Simulation summary

When a neutral Y vacancy (V_Y) in YNi2Ge2 in I4/mmm (cell size N_atoms = 25) is calculated with r²SCAN, the D(E) averaged from about 0.4 eV below to about 0.4 eV above EF is 0.665 states/eV per atom.